Computed values

Compound & Space group & Theory & Result \\
\hline
intermetallic LaRuIn4 & Pmma, #51 & r2SCAN & unscreened free-carrier plasma energy ħω_p 3.27 eV; smallest eigenvalue of the unscreened plasma frequency tensor 2.88 eV; lowest volume plasmon energy E_p 12.37 eV; solar absorptivity of the opaque material 45 %; daylight transmittance of a 10 nm film 22 %; spectral width of the hyperbolic regime 0.00 eV \\
FeHfF6 & P-1 & r2SCAN+U & electron effective mass m_e* at 2° from a 11 m₀; electron effective mass m_e* at 18° from the (001) normal 33 m₀ \\
Ba2Pt5B4 & C2/m & r2SCAN & unscreened free-carrier plasma energy ħω_p 3.22 eV; smallest eigenvalue of the unscreened plasma frequency tensor 2.07 eV; solar absorptivity of the opaque material 49 %; daylight transmittance of a 10 nm film 32 %; spectral width of the hyperbolic regime 0.25 eV; ⟨ε_2^inter⟩ (800–2500 nm) 22 \\
InTa(PO4)2 & C2/m, #12 & r2SCAN & electron DOS effective mass 2.2 m₀; N_c at room temperature 7.9e+19 per cm³; energy separation to the next conduction band 0.14 eV; m_h* 4.7 m₀; hole density-of-states effective mass 7.4 m₀; valence band effective density of states N_v at room temperature 5.1e+20 per cm³ \\
barium gold zinc germanide Ba2AuZnGe2 & P-6m2, #187 & r2SCAN & volume-normalised absorption cross-section of a small spherical particle in water over 400–700 nm 21 μm²/μm³; volume-normalised absorption cross-section of a small spherical particle in water over 700–1350 nm 5.7 μm²/μm³ \\
RbTlB2Br8 & R-3 & r2SCAN+rVV10 & E_form -0.89 eV atom⁻¹ \\
copper manganese platinum sulfide CuMnPtS4 & Imma, #74 & r2SCAN & net magnetization 0.00 Bohr magnetons per atom \\
magnesium chromium titanium sulfide Mg2Cr3TiS8 & R-3m, #166 & r2SCAN & in-plane electron effective mass m*_ab 1.9 m₀; effective mass of electrons along the crystallographic c axis 1.2 m₀ \\
intermetallic Ti7Ga2 & P-3m1, #164 & r2SCAN & ρ × λ (worst axis) 24.4 ×10⁻¹⁶ Ω m²; transport spin polarisation -37 % \\
magnesium chromium sulfide MgCr4S8 & R-3m, #166 & r2SCAN & principal EFG component V_zz at the Mg site -0.23 ×10²¹ V/m²; η_Q(Mg) 0.00; magnitude of the Mg quadrupole coupling constant 1.09 MHz; Mg NQR frequency ν_NQR (highest line) 0.328 MHz \\
La6YAl & P4/mmm & r2SCAN & PDOS(E_F) of lanthanum 5d orbitals per eV per atom of La 1.14; PDOS(E_F) of lanthanum 4f orbitals per eV per atom of La 0.12; PDOS(E_F) of yttrium 4d orbitals per eV per atom of Y 1.10; PDOS(E_F) of aluminum 3p orbitals per eV per atom of Al 0.42 \\
CuAuO2 & P63/mmc & r2SCAN & ρ × λ (worst axis) 23.0 ×10⁻¹⁶ Ω m²; transport spin polarisation -9 % \\
Ta6CoRu5 & C2/m & r2SCAN & N(E_F) 0.54 per eV per atom \\
lithium manganese hafnium selenide Li2MnHf2Se6 & C2/m, #12 & r2SCAN & splitting between the top valence band and the next same-spin band 0.09 eV \\
IrSI & Pmmn, #59 & r2SCAN + SOC & magnitude of the valence-band spin splitting 0.00 meV; valence-band spin-splitting coefficient α 0.00 eV Å; CB spin splitting 0.00 meV; conduction band spin splitting parameter α_c 0.00 eV Å \\
intermetallic Sc3Sn2 & P4/mbm, #127 & r2SCAN & principal EFG component V_zz at the Sn site 13.3 ×10²¹ V/m²; η_Q(Sn) 0.28 \\